Computed values

We ran SG4 on Cu4Te2S (P21/m) and found that its density of states within about 0.4 eV of the Fermi energy is 0.476 states/eV per atom.

We ran DFT-PBEsol on Mg substituting for Mn in MnAu4Al2 (I4/mmm) (1 in 4) and found that its a-axis lattice constant is 6.036 angstrom, its unit-cell edge length c is 6.573 angstrom, its ⟨d⟩ from the doped site to its 12 NNs is 2.859 angstrom and its relative change in volume per atom is 1.114 %.

When As at the Te position (site 5 of 7) in HfZr3SeTe7 (Pm) (1 of 14 replaced) is calculated with DFT-r2SCAN, the density of states within about 0.4 eV of the Fermi energy is 0.223 states/eV per atom.

When the (110) facet of full-Heusler Ba2AuSb (d_slab = 8.6 Å) is calculated with DFT-PBEsol, the ionization energy is 3.16 eV.